1. polar o-phase (Pca21) HfO2 (011) film with 8 layers of metal ions and vacuum on both sides, c as polar axis, F⁻ bound to the positive polar surface and F on O sites of the negative one, areal density 1 per 37 Å² each: r²SCAN+rVV10 (remark: not checked against measurements) effective coordination number in cation layer 7 (counted from the polarization's positive face) 6.8, effective coordination number in cation layer 8 (counted from the polarization's positive face) 5.3
2. a free-standing (100) film of 8 cation layers cut from tetragonal (P42/nmc) Hf0.5Zr0.5O2, indexed on a 3.6 × 3.6 × 5.2 Å cell, Hf and Zr in alternate planes, with 5 H2O taken up on each face per 37 Å² cell: r²SCAN+rVV10 (remark: not checked against measurements; some molecules are loosely bound and turn easily; sensitive to the arrangement of H) effective coordination number in cation layer 7 (counted from the face with the higher vacuum level) 7.1, effective coordination number in cation layer 8 (counted from the face with the higher vacuum level) 6.3
3. a free-standing (110) film of 8 cation layers cut from polar orthorhombic (Pca21) ZrO2, polar axis c, with 3 × (O replaced by NH) on each face per 37 Å² cell: r²SCAN+rVV10 (remark: not checked against measurements; sensitive to the arrangement of H) effective coordination number in cation layer 7 (counted from the face with the higher vacuum level) 5.9, effective coordination number in cation layer 8 (counted from the face with the higher vacuum level) 5.4